The (010) surface of VPd5 (Cmmm) (17.1 Å film) was studied in r2SCAN meta-GGA, where its mean nearest-neighbor separation equals 2.690 Å, its vertical distance between the film's topmost and bottommost nuclei equals 15.37 Å and its shortest interatomic distance equals 2.659 Å.

Within r2SCAN meta-GGA, a Ti5O2(001) slab (C2/c) (13.4 Å thick film) is found to have a mean nearest-neighbor separation of 2.049 Å, a vertical distance between the film's topmost and bottommost nuclei of 12.03 Å and a shortest interatomic distance of 1.964 Å.